DFT results

HSE06 predicts that nitrogen-site sulfur in cubic boron nitride has a nearest-neighbour S–B distance, charge state +1 of 1.78 Å and a magnitude of the S displacement from its lattice site for defect charge +1 of 0.00 Å.